DFT results

| Compound | Case | Method | Remark | Smallest-magnitude principal value of the ²⁹Si hyperfine tensor [MHz] | ²⁹Si principal hyperfine coupling constant (intermediate in magnitude) [MHz] | Largest-magnitude principal value of the ²⁹Si hyperfine tensor [MHz] |
|---|---|---|---|---|---|---|
| 4H-SiC | F–Si complex (F_{C}–Si_{C}), 4H polytype, charge 0, spin 1/2, on the quasi-cubic site of C and the quasi-cubic site of C, about C1 symmetry, nucleus: Si with 3 C at 1.86 to 1.88 Å, with the most spin | hybrid DFT (HSE06) | the isotropic part lacks core polarization | -361 | -365 | -530 |